Compound	System	Theory	Remark	Result
clean (100) surface of TiN	reaction [C5H7O2]* + MoCp2H2 → H* + [C5H7O2]MoH(C5H5)2* (MoCp2H2 = bis(cyclopentadienyl)dihydridomolybdenum) at a full inhibitor layer of acetylacetone (enol) (bound by Hacac → C5H7O2* + ½ H2; 3.4 per nm²), less one molecule per cell,, 1.78 nm² surface unit cell, gas-phase pressure of 10 Pa	transition-state theory on rev-vdW-DF2//r2SCAN+rVV10	not checked against measurements; from a constrained structure, not a true saddle; the constraint may raise the top; with estimated vibrations	log10(k/s⁻¹) from the adsorbed state at 250 °C -18.2
monoclinic HfO2, space group P21/c, doped with lanthanum (6.25% of cation sites) and containing 1.56% compensating oxygen vacancies	-2% biaxial strain relative to the polar phase's (001) plane, lowest-energy orientation for this phase, one Hf30La2O63 SQS cell	DFT-PBEsol	not checked against measurements	shortest axis of the pseudocubic unit cell 4.943 Å; length of the middle pseudocubic axis 5.154 Å; length of the longest pseudocubic cell edge 5.359 Å
elementary step PH2* → PH* + H* at the Al/Ni-terminated (110) surface of NiAl	-	optB88-vdW//rev-vdW-DF2	not checked against measurements	reaction energy at infinite separation of the adsorbed species -0.53 eV
polar o-HfO2 with 6.25% of the cations replaced by Sn	(111) film, in-plane biaxial strain -2%, a single quasi-random Hf30Sn2O64 configuration	r2SCAN+rVV10	not checked against measurements	unit-cell dimension a 5.187 Å; cell parameter b 4.977 Å; c 5.010 Å
cyclo[CH2CH2CHCHCH2CHCHCH]* + O* → cyclo[CH2CHCHCH2CHCHCHCH]* + OH* on Cu(111)	-	r2SCAN+rVV10//rev-vdW-DF2	not checked against measurements	reaction energy at infinite separation of the adsorbed species -0.41 eV
P42/nmc Hf0.5Zr0.5O2 containing 12.5 cation% La, 6.25 cation% Ge and compensating vacancies on 3.12% of O sites	fully relaxed Hf13Zr13La4Ge2O62 supercell, one special quasi-random structure	r2SCAN+rVV10	the tetragonal cell is distorted, and is tetragonal only on average	Bader charge of La (average) 2.16 e; Bader charge of Hf (average) 2.72 e; Bader charge of Zr (average) 2.68 e; Bader charge of Ge (average) 2.48 e; Bader charge of O (average) -1.35 e
gaseous IrOCl	name: chlorooxoiridium	B2GP-PLYP-D3(BJ)//ωB97X-D3(BJ)	not checked against measurements; spin-contaminated	IE_v 10.39 eV; adiabatic IP 10.20 eV
Ti(CH3)I3* + H* -> TiI3* + CH4* step on the Al-terminated Al3Ti(110) slab	-	rev-vdW-DF2	this method puts whole depositions too far uphill	reaction energy at infinite separation of the adsorbed species -0.40 eV
gas-phase dissociation SiH3(SiMe3)⁺ → SiH2(SiMe3)⁺ + H	-	ωB97M-V//ωB97X-D3(BJ)	not checked against measurements	dissociation energy at 0 K 2.13 eV
SiH2Cl2 on Ta-ended bare θ-TaN(0001)	associative (non-dissociative) adsorption at 1.12 nm⁻²	r2SCAN+rVV10	the surface is metastable, as it has a lower form; at best metastable, as a reacted form is lower in r2SCAN+rVV10	closest bonding distance of adsorbate Si to surface Ta 2.53 Å; closest bonding distance of adsorbate Cl to surface Ta 2.54 Å; closest bonding distance of adsorbate H to surface Ta 1.88 Å; largest Si-Cl bond length change, adsorbed minus free molecule 0.240 Å; largest Si-H bond length change, adsorbed minus free molecule 0.229 Å
gaseous GeH(NMe2)	name: (dimethylamido)hydridogermanium	ωB97X-D3(BJ)	-	q_Hirshfeld(Ge) 0.19 e; Hirshfeld partial charge on the terminal hydrogen bound to the central germanium -0.11 e; partial charge of the N(CH₃)₂ ligand by Hirshfeld partitioning -0.09 e
thermal ALD of RuSi on Ru/Si-terminated CsCl-type RuSi(110) from Ru(CO)5, then SiH3N(CH3)2	doses: 10 Pa for 2 s then 100 Pa for 10 s, with 5 s purges	a mean-field microkinetic model on RPBE//rev-vdW-DF2 (worse than guessing on published processes)	this model missed its lab check; growth from the precursor alone may be false; the model has no sink for the precursor's carbon, so any that stays limits growth; saturation is unsure, as dense layers rebuild the surface; unlimited, CVD-like growth from an endless supply of gas, off the film's composition, with solid C favoured	net per-cycle Ru growth at 100 °C 3.8 atoms/nm²; net per-cycle Si growth at 100 °C 0.00 atoms/nm²; net per-cycle Ru growth at 200 °C 170 atoms/nm²; net per-cycle Si growth at 200 °C 1.3 atoms/nm²; net per-cycle Ru growth at 300 °C 28 atoms/nm²; net per-cycle Si growth at 300 °C 42 atoms/nm²